Calculated properties

Pd5TlSe in P4/mmm, geometry optimized at the r²SCAN level by r²SCAN + Boltzmann transport with a constant mean free path (remark: this method missed its lab check) => ordinary low-field Hall coefficient RH for B ∥ a at 295 K (negative for electrons) -3.69 ×10⁻¹⁰ m³/C, initial slope dρ_H/dB of the ordinary Hall resistivity at 295 K for B ∥ c (negative if electron-like) -3.96 ×10⁻¹⁰ m³/C, orientation-averaged normal Hall coefficient at 295 K (low field, negative for n-type conduction) -3.78 ×10⁻¹⁰ m³/C
breaking of the B–F bond in aqueous [BF3-F]⁻ by the OH⁻ ion, 3 extra explicit H2O, [etchant] = 1 M, direct route, no adduct by DLPNO-CCSD(T)/CBS//B3LYP-D4 plus ωB97M-V/SMD solvation (remark: this method missed its lab check; the change with temperature is unreliable; continuum solvation is poor at so high a charge) => log10(k_Eyring/s⁻¹) per bond at 80 °C with 1 mol/L etchant -17.8
unmodified HfO2(-111) in the monoclinic phase, ordered monolayer of the phosphonic acid C8H19O3P (R-PO(OH)2 → RPO3H* + H*, R = octyl, H* on a surface anion), 2.29 molecules/nm², 1 per cell by rev-vdW-DF2 (remark: this kind of calculation missed its lab check; such tilts were far too large; protons moved, so the layer isn't quite the equation's product) => tail tilt angle θ from the surface normal 70 degrees
CH3NC(CH2)NCH3* → CH3NCNCH3* + CH2* on Si-terminated CoSi2(111) with 16.1 preadsorbed Si atoms/nm², surface cell area 1.12 nm² by harmonic transition-state theory on RPBE//rev-vdW-DF2 (remark: the barrier may be too high, as the path starts above the reactants' lowest state; the surface itself rearranges) => base-10 logarithm of the forward reaction rate constant in s⁻¹ at 200 °C -5.1, base-10 logarithm of the forward reaction rate constant in s⁻¹ at 300 °C -1.8, base-10 logarithm of the forward reaction rate constant in s⁻¹ at 400 °C 0.6, 300 °C reverse rate constant per site at unit coverages, log10(k/s⁻¹) 3.9
gaseous HfCl3(dmp), name: trichloro(3-dimethylaminopropyl)hafnium by binary-encounter-Bethe (BEB) theory on Hartree-Fock orbitals with an ωB97M-V threshold (remark: not checked against measurements; Hartree-Fock's electronic state may differ from DFT's) => maximum total electron ionization cross section σ_max 27.3 Å², energy of the electron-impact ionisation cross-section maximum 74 eV
diamond cubic Si in Fd-3m, Ge on Si's site next to interstitial F, charge +1, atom: F with 2 Si at 1.75 Å, part of the defect by HSE06 ΔSCF on r²SCAN geometries (remark: such values missed their lab check, which had only other elements; one k-point can split like atoms by about 0.3 eV) => ΔEB(F 1s) relative to F_i (q = +1) 0.01 eV
(CH3)3CNH* → (CH3)3CN* + H* on Mo(110) by harmonic transition-state theory on optB88-vdW//rev-vdW-DF2 (remark: the same calculation in rev-vdW-DF2 missed its lab check on barriers) => base-10 logarithm of the forward reaction rate constant in s⁻¹ at 200 °C 11.1, base-10 logarithm of the forward reaction rate constant in s⁻¹ at 300 °C 11.5, base-10 logarithm of the forward reaction rate constant in s⁻¹ at 400 °C 11.8, 300 °C reverse rate constant per site at unit coverages, log10(k/s⁻¹) 0.3
a (001) superlattice of rutile TiO2 and SnO2, 7 and 1 cation planes in turn, stress-free, space group Pmna, the ideal rutile cell's axes a ≤ b, single domain at 0 K and fixed strain by LDA (remark: the same calculation in r2SCAN+rVV10 missed its lab check; undoped rutile TiO2 comes out much too soft) => dielectric constant κ normal to the layers, averaged over the field range ±1 MV/cm 170, change in cross-plane polarization from 0 to 1 MV/cm 14.92 μC/cm², out-of-plane ESD at 1 MV/cm 6.90 J/cm³
one Ar atom on free-standing monolayer h-BN with a triangular nine-atom hole (six B and three N) whose 9 rim atoms each carry one H by RPBE-D3(0) on r²SCAN+rVV10 geometries (remark: r2SCAN+rVV10 missed its lab check on the few such cases measured; partly strain, at r2SCAN+rVV10's lattice constant) => transition-state energy ETS for crossing the membrane, relative to the free gas 0.045 eV, through-plane migration barrier (physisorbed state → TS) 0.177 eV
indium zinc oxide (amorphous, 1 In per 3 Zn), O vacancy (charge +1; the missing O was bonded to 1 In and 3 Zn; nearest metals Zn at 2.0 Å, Zn at 2.2 Å, In at 2.4 Å, Zn at 2.8 Å and Zn at 3.4 Å) by r²SCAN (remark: not checked against measurements; a learned potential made the glass; it may ionize in a larger cell; this form is never the stable one in HSE06) => overall ESR hyperfine broadening from In, Ga and H nuclei (standard deviation σ) 20.4 mT, standard deviation σ of the entire In, Ga and H hyperfine pattern in ESR after removing the nucleus with the largest contribution 16.2 mT, participation ratio P of the spin distribution (~150-atom cell, whole cell = 1) 0.088
reaction SiH2FCl⁺(g) → SiH2F(g) + Cl⁺(g) by ωB97M-V//ωB97X-D3(BJ) (remark: not checked against measurements) => D(0 K) 6.39 eV
bare RuAl(110) following sulfur adsorption, 8.0 × 10¹⁴ cm⁻² S added, reaction H2S(g) → S(surface) + H2(g), 1.00 nm² surface cell by r²SCAN+rVV10 (remark: this method missed its lab check; r2SCAN+rVV10's magnetism here may be an artefact) => mean reaction energy between zero coverage and this coverage -2.03 eV
indium zinc oxide (amorphous, 1 In per 2 Zn), Zn atom (bonded to 4 O at 1.93 to 2.11 Å), undefected host, quenched structure no. 2 by LAK on r²SCAN geometries (remark: such values missed their lab check; a learned potential made the glass) => nuclear quadrupole coupling constant C_Q of ⁶⁷Zn 16.7 MHz
monoclinic (P21/c) HfO2 with V on 6.25% of cation sites and N on 3.12% of anion sites, fully relaxed, single Hf30V2O62N2 SQS by r²SCAN+rVV10 (remark: not checked against measurements) => mean electronic dielectric constant 4.79
layer of adsorbed OH on Ni/Si-terminated NiSi(010) (lattice parameters b < a < c), surface cell area 1.16 nm² by rev-vdW-DF2 (remark: lies above a mixture of thinner and denser layers in rev-vdW-DF2) => work function of the adsorbate-covered surface at 3.5 per nm² 5.10 eV, average net Bader charge on each adsorbate at 3.5 nm^-2 -0.81 e, work function of the adsorbate-covered surface at 5.2 per nm² 5.07 eV, average net Bader charge on each adsorbate at 5.2 nm^-2 -0.81 e
MoO(OH)Cl2(ads) → MoO2Cl2(ads) + H(ads) on hexagonal MoSi2(10-11) (Si termination) by optB88-vdW//rev-vdW-DF2 (remark: this method puts whole depositions too far uphill) => reaction energy E_rxn, non-interacting separate adsorbates -0.73 eV
reaction Ni(Cp)* + H* → Ni* + CpH* on Al/Ni-terminated NiAl(110) by RPBE//rev-vdW-DF2 (remark: the saddle is only one stage's, and another may be higher; DFT didn't follow the whole path) => E_act vs. separately adsorbed reactants 2.83 eV
Ru(0001) with a quarter monolayer of atomic oxygen adsorbed at hcp hollows in a (2×2) arrangement, surface Ru atom (bonded to 12 Ru; 3.2 Å below the surface's top heavy atom; one of 16 alike) by r²SCAN ΔSCF on r²SCAN+rVV10 geometries => Ru 3d5/2 core-level binding energy relative to EF (calibrated against one experimental peak) 280.20 eV, Ru 3d5/2 binding energy shift relative to the substrate peak 0.20 eV, initial-state contribution to the substrate-referenced ruthenium 3d5/2 binding-energy shift 0.21 eV, final-state term of ΔEB(Ru 3d5/2) relative to the substrate peak -0.01 eV
the reaction AlH(CH3)2Cl* → AlH(CH3)2* + Cl* on Al/Sc-terminated Al3Sc(111) by rev-vdW-DF2 (remark: this method missed its lab check; no saddle, as the path falls straight to the products) => barrier along the proposed path, relative to the adsorbed reactant 0.12 eV
Al-terminated C2/m CuAl(001) with one adsorbed N atom per cell, cut with its top layer 0.22 Å above the next (Al) layer, termination variant 1, 146 Å² surface cell, cell with β = 125° by PBEsol + Boltzmann transport (remark: the same calculation in r2SCAN missed its lab check on pure metals; the bare face reconstructs in this cell) => fraction of drift momentum lost in surface scattering, 1 - p (0 if specular) 0.739, dρ/d(1/t) per surface in the thick-film limit, averaged over transport directions 17.13 μΩ cm nm, excess resistivity × film thickness per surface, thick-film limit, for current flow along [010] 11.87 μΩ cm nm, excess resistivity × film thickness per surface, thick-film limit, for current flow along [100] 22.35 μΩ cm nm, defect cross-section for diffuse scattering 26.4 Å², increase in ρt over the clean surface, normalized to 1 defect per nm² 6.11 μΩ cm nm
SiH2(OH)-Si(SiH3)(GeH3)2 + HF reaction in water (Si-Si cleavage, SiGe cluster model), associative pathway, 3 additional explicit waters, etchant concentration 1 mol/L by ωB97M-V/SMD//B3LYP-D4 (remark: this method missed its lab check; the change with temperature is unreliable) => effective activation Gibbs energy at 80 °C (maximum rise above the lowest preceding minimum, reactants included) 69.6 kJ/mol, log10(k_Eyring/s⁻¹) per bond at 80 °C with 1 mol/L etchant 2.6
ZnInGaO4 in R3m, Y_In center by r²SCAN (remark: this charge state isn't settled) => shortest Y–O bond length, q = +1 2.25 Å, off-center distance of the Y dopant, charge state +1 0.18 Å
gas-phase reaction Sc(NEtMe)3 → Sc(NHMe)(NEtMe)2 + C2H4 by ωB97M(2)//PBE0-D3(BJ) (remark: not checked against measurements) => ΔH_rxn at 298 K 85.2 kJ/mol
H on the O sublattice at the 180° domain boundary on (010) in polar orthorhombic Hf0.5Zr0.5O2 (Pca2_1, No. 29), with the tetragonal pattern reversed and the polar layers in register, which is locally Pbca, cations ordered in planes that alternate along c, charge +1, defect at (0.25, 0.25, 0.25) of the non-polar parent's cell, 4-fold O site, one defect per 53 Å² of wall by r²SCAN+rVV10 => d_min(H) at the lowest-energy domain-wall site 2.11 Å, H Bader charge at the energetically favoured wall site -0.64 e, minimum H bond length in the lower-energy domain 2.11 Å, net atomic charge of H from Bader analysis, preferred domain -0.64 e